alpha-BeCl2 (Ibam, no. 72)
functional: MACE-MPA-0+D3(BJ) (machine-learned potential)
remark: without LO-TO splitting
highest-frequency Γ mode without LO–TO splitting: 666 cm^-1

ordered Si0.5Sn0.5 (Pmma, no. 51), (001)-plane biaxial strain: -1.6%
functional: DFT-PBEsol
remark: without LO-TO splitting
highest-frequency Γ mode without LO–TO splitting: 426 cm^-1

HfZrO4 (I-4m2)
functional: DFT (LDA)
remark: without LO-TO splitting
highest-frequency Γ mode without LO–TO splitting: 657 cm^-1

NaBiTi2O6 (R3), +1.6% uniaxial strain along [0001], other dimensions held
functional: DFT-PBEsol
remark: without LO-TO splitting
highest-frequency Γ mode without LO–TO splitting: 793 cm^-1